First-principles data

Si(100)-(2×1), with one Cl on each dimer atom, reaction Cl* + AsH3 → AsH2* + HCl, 1.18 nm² cell, gas at 10 Pa by transition-state theory on ωB97M-V//r2SCAN+rVV10 (remark: r2SCAN+rVV10 missed its lab check on sticking probabilities) => Arrhenius activation energy at 250 °C, relative to the adsorbed state 1.18 eV, log10 of the forward rate constant from the adsorbed state (s⁻¹) at 250 °C -0.7, log10 of the backward rate constant (s⁻¹) at 250 °C 7.0, log10 of the reaction probability at 250 °C -14.0
gas-phase electron-impact dissociative ionization e + Ti(SiCl3)Cl3 → TiCl3⁺ + SiCl3 + 2e by ωB97M-V//ωB97X-D3(BJ) (remark: not checked against measurements) => thermochemical threshold E_th(0 K) 10.83 eV
SiH2I2 adsorbed on hydroxylated bixbyite Y2O3(111), with 3.1 bridging OH per nm², coverage 0.52 per nm², reacted: split into SiH2 (on O) and 2 × I (on Y), 2 I-Si bonds opened by RPBE-D3//r2SCAN+rVV10 (remark: not checked against measurements; other products may be lower) => reactive adsorption energy relative to the gas-phase molecule (negative = exothermic) -4.24 eV
near-interface Si dangling bond with three O back-bonds at SiO2/Si-strained Si0.75Ge0.25(001), 3.6 Å into the amorphous SiO2 from interface 2, total charge 0, reaction: Si-H + HF → Si-F + H2 by HSE (remark: one path at one site in one model; the products have a lower arrangement; not checked against measurements) => E_FS relative to isolated neutral passivated site + HF(g) -1.16 eV
removal of one bromine atom from an isolated NbO2Br molecule to leave NbO2 by B2GP-PLYP-D3(BJ)//ωB97X-D3(BJ) (remark: not checked against measurements) => energy required to break the bond at T = 0 K 4.10 eV
a-HfO2 with an OH site density of 6.7 sites/nm², reaction O-H* + Hf(OtBu)4 → O-Hf(OtBu)3* + tBuOH (Hf(OtBu)4 = tetrakis(tert-butoxo)hafnium) at a full inhibitor layer of ethanol (bound by EtOH + OH* → C2H5O* + H2O; 5.9 per nm²), 1.19 nm² cell, gas at 10 Pa by transition-state theory on r2SCAN+rVV10 (remark: not checked against measurements; a lower path may exist; crowded by its periodic images; from a constrained structure, not a true saddle; one patch of a glass that a learned potential made; the final products' energy is unknown; with estimated vibrations) => log10(net TOF / s⁻¹) at 150 °C, without competing reactions -61.0, log10(net TOF / s⁻¹) at 250 °C, without competing reactions -50.9, log10(net TOF / s⁻¹) at 350 °C, without competing reactions -44.1
gaseous RuO2Br⁺, triplet, cation of: bromodioxoruthenium by B2GP-PLYP-D3(BJ)//ωB97X-D3(BJ) (remark: the singlet is spin-contaminated, so the true gap may differ much; a ground state's spin is unsure) => E(singlet) − E(triplet) 1.14 eV
Co(CH2CHCH2) on Co/Si-terminated CoSi(100) with 15.4 preadsorbed Si atoms per nm², 1.17 nm² cell by rev-vdW-DF2 (remark: the surface itself rearranges; the layer rearranges into a higher form than its reference, and a lower one may exist) => Bader charge on the adsorbate (net) -1.05 e, ΔΦ (after minus before adsorption) -0.39 eV, highest-frequency harmonic mode of the adsorbate 3115 cm^-1
Ti(NH3)I2(ads) → Ti(NH2)I2(ads) + H(ads) on TiN(100) with mixed N/Ti termination by RPBE//rev-vdW-DF2 (remark: this method puts whole depositions too far uphill) => reaction energy at infinite separation of the adsorbed species -0.30 eV
wurtzite GaN with Li on 12.5% of the cation sites and Ta on 12.5% of the cation sites, stress-free, one quasi-random Ga36Li6Ta6N48 cell by GGA-PBEsol (remark: the same calculation in r2SCAN+rVV10 missed its lab check; the gap is narrow, which makes responses unsure) => ε_∞ perpendicular to c 6.65, out-of-plane optical dielectric constant (parallel to c) 7.18
amorphous SiO2 with 4.1 OH per nm², reaction O-H* + O-SiH2(NHtBu)* → (O)2SiH2* + tBuNH2 (later ligand exchange; following O-H* + SiH2(NHtBu)2 → O-SiH2(NHtBu)* + tBuNH2; the grafted Si is bonded to one O of the surface), 1.45 nm² cell by r2SCAN+rVV10 (remark: one patch of a glass that a learned potential made) => TS distance between the H and N atoms that become bonded 1.07 Å, TS distance between the Si and O atoms that become bonded 2.49 Å, R(O-H) in the transition-state geometry, bond broken 1.62 Å, R(Si-N) in the transition-state geometry, bond broken 1.85 Å, lower bound on the imaginary mode frequency at the first-order saddle point 116 cm^-1
Mo(N(CH3)2)4 adsorbed on Si-terminated tetragonal MoSi2(112) precovered with 3.6 N(CH3)2 per nm², 1.65 nm² cell by rev-vdW-DF2 (remark: this method missed its lab check on clean surfaces; an adsorbed state may be short-lived; it binds differently on the clean surface) => E_ads − E_ads(clean surface), positive if weaker 0.97 eV
the reaction Rh(CH2CHCHCH2)* → Rh(CH2CHCCH2)* + H* on Rh(211) by rev-vdW-DF2 (remark: this method missed its lab check) => E_TS − E_IS, with the adsorbed reactant as initial state 0.79 eV
low-density a-InGaZnO4 (ρ = 5.53 g/cm³), Ga atom (bonded to 4 O; 3.11 Å from the defect) at an O vacancy holding two H (charge 0; as two H on metals; the missing O was bonded to 2 In and 2 Zn; nearest metals In at 2.0 Å, Zn at 2.2 Å, In at 2.3 Å, Zn at 2.5 Å and Zn at 3.5 Å) by LAK on r2SCAN geometries (remark: such values missed their lab check; a learned potential made the glass) => nuclear quadrupole coupling constant C_Q of ⁷¹Ga 20.1 MHz
solid Ga(C17H30N3)(Me)2 (C17H30N3 has SMILES C1CCC(N=C([N-]C2CCCCC2)N2CCCC2)CC1), molecular crystal, space group Pbcn, 4 formula units per primitive cell, hypothetical packing copied from the Al analogue by rev-vdW-DF2 => density 1.310 g/cm³, shortest lattice parameter 10.035 Å, intermediate lattice parameter 10.390 Å, longest lattice parameter 18.301 Å
P42/nmc-phase ZrO2 whose cation sites are 6.25% Y and whose O sites are 1.56% vacant, the vacancies compensating the dopant, clamped to the polar phase's (111) plane at -2% biaxial strain, in its own lowest orientation, one quasi-random Zr30Y2O63 cell by GGA-PBEsol (remark: not checked against measurements) => average ion-clamped dielectric constant ε_∞ 5.47
the gas-phase reaction P(SiH3)Cl2 → PCl2 + SiH3 by PBE0-D3(BJ) => bond dissociation enthalpy (BDE) at 298 K 244.7 kJ mol⁻¹, reaction entropy ΔS_r (298 K, 1 bar) 159 J/(mol K)
the reaction CCHCHCHCHC* → CCHCHCHCC* + H* on Ir(111) by RPBE//rev-vdW-DF2 => E_TS − E_IS, with the adsorbed reactant as initial state 1.29 eV
Al3Ir (space group P63/mmc), antisite disorder, long-range order parameter 0.00, where 1 is ordered and 0 random by r2SCAN on PBEsol geometries (remark: the perfect host distorts too; the lattice partly rebuilt itself on relaxing; a cell changed shape, which a film might not allow; not fully relaxed) => rough proportion of the projected density of states (PDOS) at the Fermi energy due to aluminum 32 %, rough proportion of the projected density of states (PDOS) at the Fermi energy due to iridium 68 %
gaseous RuO2Cl2⁻, doublet, anion of: dichlorodioxoruthenium by PBE0-D3(BJ)//ωB97X-D3(BJ) => electronic energy difference E(quartet) − E(doublet) 0.19 eV
Zr2Si (space group I4/mcm), 0.2 at.% excess Zr by r2SCAN + transition-state theory with r2SCAN vibrations (remark: this method missed its lab check on diffusion in compounds; a lower path may exist) => activation energy for net-transport (non-tracer) diffusion of Si in the basal plane at 300 °C 5.24 eV, base-10 logarithm of the in-plane (basal) diffusion coefficient of Si for net transport rather than tracer motion, in cm²/s, at 100 °C -72.9, base-10 logarithm of the in-plane (basal) diffusion coefficient of Si for net transport rather than tracer motion, in cm²/s, at 300 °C -48.1, base-10 logarithm of the in-plane (basal) diffusion coefficient of Si for net transport rather than tracer motion, in cm²/s, at 400 °C -41.3, pre-exponential factor of the net-transport (non-tracer) diffusion coefficient of Si in the basal plane 0.01 cm²/s, basal-plane activation volume ΔV* of the net-transport diffusion coefficient of Si (not the tracer coefficient) 0.76 atomic volumes
surface reaction CH2C(CH)CH2O_ads → CH2C(C)CH2O_ads + H_ads on single-crystal Ru(10-15) by harmonic transition-state theory on r2SCAN+rVV10//rev-vdW-DF2 (remark: the same calculation in rev-vdW-DF2 missed its lab check on barriers) => log10 k_fwd (s⁻¹) at 200 °C 13.0, log10 k_fwd (s⁻¹) at 300 °C 13.1, log10 k_fwd (s⁻¹) at 400 °C 13.1, log10 of the site-normalized backward rate constant in s⁻¹ at unit coverages, 300 °C 5.4
interstitial hydrogen near the interface between amorphous Hf0.5Zr0.5O2 and the underlying amorphous SiO2, 1.3 Å into the amorphous SiO2 from interface 1, bonded to 1 O at charge +1, bonded to 1 Si at charge -1, Fermi level at the VBM of amorphous Hf0.5Zr0.5O2, against H2 molecules by r²SCAN (remark: one site in one model; its depth differs with its charge; not checked against measurements) => formation energy (q = -1) 3.46 eV
a-InGaZnO (In:Ga:Zn = 1:1:2), Zn atom (bonded to 4 O; 2.76 Å from the defect) at an O vacancy holding two H (charge +2; as one H on metal and a hydroxyl; the missing O was bonded to 2 In and 2 Zn; nearest metals In at 2.0 Å, Zn at 2.5 Å, In at 2.8 Å, Zn at 3.1 Å and Zn at 3.5 Å) by r²SCAN (remark: such values missed their lab check; a learned potential made the glass) => C_Q (e²qQ/h) of ⁶⁷Zn -27.0 MHz, asymmetry η_Q of the quadrupole coupling tensor 0.63